Calculated properties

According to r2SCAN on HSE06 geometries, the Sc(Hf)–Al(Hf) complex in hafnium zirconate (HfZrO4) in Pc, no. 7 (polar orthorhombic phase, Hf and Zr in alternate (001) planes, charge -1, spin 1/2, about C1 symmetry, nucleus: Sc with 7 O at 2.04 to 2.58 Å, part of the defect, 2.58 Å from the atom with the most spin) (remark: transition-metal guests' couplings missed their lab check; this charge is never the stable one) has an a_iso(⁴⁵Sc) of -5.70 MHz and an anisotropic hyperfine constant b of ⁴⁵Sc (A∥ = a + 2b) of 1.08 MHz. At the r2SCAN on HSE06 geometries level, the Ta(Hf)–Sc(Hf) complex in orthorhombic hafnium(IV) oxide (HfO2) in Pca21, no. 29 (charge +1, spin 1/2, about C1 symmetry, nucleus: Sc with 7 O at 2.10 to 2.30 Å, part of the defect, 2.15 Å from the atom with the most spin) (remark: transition-metal guests' couplings missed their lab check; the electron may be partly the host's own) shows an a_iso(⁴⁵Sc) of -17.0 MHz and an anisotropic hyperfine constant b of ⁴⁵Sc (A∥ = a + 2b) of -0.35 MHz. According to HSE06, the Sc(Al)–S(N) complex in 2H-aluminium nitride (charge 0, spin 1/2, about Cs symmetry, nucleus: Sc with 4 N at 2.05 to 2.46 Å and 1 S at 2.39 Å, part of the defect and with the most spin) (remark: transition-metal guests' couplings missed their lab check; the orbital term is left out, and may be large) has an a_iso(⁴⁵Sc) of -69.0 MHz and an anisotropic hyperfine constant b of ⁴⁵Sc (A∥ = a + 2b) of -24.4 MHz. At the HSE06 level, the Sc(Si) defect in sinoite (disilicon dinitride oxide) (charge 0, spin 1/2, about C1 symmetry, nucleus: Sc with 1 O at 1.87 Å and 4 N at 1.98 to 2.86 Å, part of the defect, 2.19 Å from the atom with the most spin) (remark: transition-metal guests' couplings missed their lab check) shows an a_iso(⁴⁵Sc) of -22.2 MHz and an anisotropic hyperfine constant b of ⁴⁵Sc (A∥ = a + 2b) of -0.66 MHz. According to r2SCAN on HSE06 geometries, the Sc(Zr)–C(O) complex in monoclinic zirconium(IV) oxide in P21/c, no. 14 (charge +1, spin 1, on the O site with 3 Zr at a mean 2.09 Å, about C1 symmetry, nucleus: Sc with 6 O at 2.03 to 2.22 Å and 1 C at 2.37 Å, part of the defect, 2.37 Å from the atom with the most spin) (remark: transition-metal guests' couplings missed their lab check) has an a_iso(⁴⁵Sc) of -3.94 MHz and an anisotropic hyperfine constant b of ⁴⁵Sc (A∥ = a + 2b) of 5.81 MHz. At the PBEsol on HSE06 geometries level, a vanadium substitutional on Si neighboring a Sc substitutional on Si in 4H-carborundum (4H polytype, charge -1, spin 1/2, on the quasi-cubic site of Si and the quasi-cubic site of Si, about C1 symmetry, nucleus: Sc with 4 C at 2.10 to 2.14 Å, part of the defect, 3.09 Å from the atom with the most spin) (remark: transition-metal guests' couplings missed their lab check) shows an a_iso(⁴⁵Sc) of -10.3 MHz and an anisotropic hyperfine constant b of ⁴⁵Sc (A∥ = a + 2b) of -1.64 MHz. According to DD-PBE0 on HSE06 geometries, the Sc(Y) defect in cubic yttrium sesquioxide in Ia-3, no. 206 (charge +1, spin 1/2, on the Y site with 6 O at a mean 2.28 Å, about C1 symmetry, nucleus: Sc with 6 O at 2.07 to 2.29 Å, part of the defect, 2.29 Å from the atom with the most spin) (remark: transition-metal guests' couplings missed their lab check) has an a_iso(⁴⁵Sc) of -11.3 MHz and an anisotropic hyperfine constant b of ⁴⁵Sc (A∥ = a + 2b) of -0.28 MHz.